Computed values

Task: estimate the r2SCAN result for Y2RuAuGa4 (Amm2).
Answer: ε1 at 633 nm 4.2 and imaginary permittivity ε″ at 633 nm 22

Q: What does r2SCAN+rVV10 give for TlUTe₂Cl (P2₁/m)?
A: The thallium electric field gradient (Vzz) is -4.71 ×10²¹ V/m², the EFG asymmetry parameter η at the Tl site is 0.31, the chlorine electric field gradient (Vzz) is 2.83 ×10²¹ V/m², the EFG asymmetry parameter η at the Cl site is 0.27, the unsigned quadrupole coupling constant (QCC) of Cl is 5.60 MHz and the highest ν_NQR(Cl) is 2.83 MHz.

Task: estimate the r2SCAN+rVV10 result for Ba₃InS₄Cl (I4/mcm).
Answer: modulus of rigidity (G) 25.6 GPa, E-modulus 64.2 GPa, transverse contraction ratio 0.26, D_calc 4.57 g/cc, K 43.5 GPa and universal elastic anisotropy (AU) 0.14

Q: What does r2SCAN give for RuAl₄ (Cm)?
A: The avg. Bader charge (Ru) is -4.57 e and the avg. Bader charge (Al) is 1.14 e.

Q: What does r2SCAN give for KAc(SeO3)2 (R-3)?
A: The effective mass of electrons in the (001) plane is 1.5 m0 and the electron effective mass along c is 5.6 m0.

Q: What does r2SCAN+SOC give for AgGaP2S6 (C2)?
A: The spin splitting of the valence band is 0.00 meV and the spin splitting of the conduction band is 0.00 meV.

Q: What does r2SCAN+rVV10 give for La2PdAgSb4 (P-4m2)?
A: The Fermi-level density of states is 0.50 per eV per atom.

Q: What does r2SCAN give for MgNiIrAl (F4̄3m)?
A: The small-sphere absorption in water over the 400–700 nm range is 22 μm²/μm³ and the small-sphere absorption in water over the 700–1350 nm range is 5.2 μm²/μm³.

Task: estimate the r2SCAN result for Zr2PdZn3 (Fmmm).
Answer: absorptive part of the interband relative permittivity at 3 eV 12 and absorptive part of the interband relative permittivity at 5 eV 7.9

Q: What does r2SCAN give for Pd6Cu2Ga (Fmmm)?
A: The absorptive part of the interband relative permittivity at 3 eV is 9.7 and the absorptive part of the interband relative permittivity at 5 eV is 5.5.

Q: What does r2SCAN+rVV10 give for HgCd3S4 (Pmn21)?
A: The elastic modulus c44 is 13.1 GPa, the elastic modulus c55 is 13.0 GPa and the elastic modulus c66 is 14.3 GPa.

Task: estimate the r2SCAN+rVV10 result for GaV₄Te₈ (F4̄3m).
Answer: volume dependence of the magnetic moment, ∂ln m/∂ln V 0.53 and K 50.5 GPa

Task: estimate the r2SCAN result for AcCuTh₂N₄ (Cmcm).
Answer: computed spin-orbit-corrected direct band-gap energy 1.30 eV

Q: What does r2SCAN give for TaV3Mn4 (Pmmm)?
A: The volume per atom is 13.6 Å³/atom.

Q: What does r2SCAN+rVV10 give for Ba3Au8Bi3 (C2/m)?
A: The n(Ba 5p) per atom summed over filled states is 6.0, the normalized first moment of the occupied Ba 5p projected density of states about EF is -13.68 eV, the n(Au 5d) per atom summed over filled states is 9.8, the normalized first moment of the occupied Au 5d projected density of states about EF is -4.34 eV, the n(Bi 6s) per atom summed over filled states is 1.9 and the normalized first moment of the occupied Bi 6s projected density of states about EF is -11.07 eV.

Task: estimate the r2SCAN+rVV10 result for Rb2NpBr2Cl4 (I4/mmm).
Answer: nearest-neighbour bond length d(Np–Cl) 2.59 angstrom, nearest-neighbour bond length d(Np–Br) 2.76 angstrom and nearest-neighbour bond length d(Rb–Br) 3.67 angstrom

In the lab, Ce2SiS5 (P21/c) shows a band gap of 2.34 eV (monoclinic).
Q: What does HSE06 give for Ce₂SiS₅ (P2₁/c)?
A: The computed band gap is 3.20 eV.

Q: What does r2SCAN+rVV10 give for the 193Ir Mössbauer spectrum of Y8IrS3 (P63mc)?
A: The Ir isomer shift relative to Ir metal is 3.74 mm/s.

Task: estimate the r2SCAN result for MgTi₃Pd₁₂ (P4/mmm).
Answer: mean Mg Bader volume 5.5 Å³, mean Ti Bader volume 9.6 Å³ and mean Pd Bader volume 17.0 Å³

Task: estimate the r2SCAN result for SrPt3Rh4O12 (Im-3).
Answer: ε1 at 633 nm 9.2 and imaginary permittivity ε″ at 633 nm 5.1

Task: estimate the r2SCAN result for V₂Mo (C2/m).
Answer: ε1 at 633 nm -1.4 and imaginary permittivity ε″ at 633 nm 29

Task: estimate the r2SCAN result for ZrAgIn (P6̄m2).
Answer: λ at the reflectance dip 400 nm and R_min at the reflectivity dip 38 %

Task: estimate the r2SCAN result for antiperovskite FeCo₃N.
Answer: elastic modulus c11 427 GPa, elastic modulus c12 139 GPa and elastic modulus c44 96.8 GPa

Task: estimate the r2SCAN result for RbHg₂O₂ (P1̄).
Answer: volume per atom 22.7 Å³/atom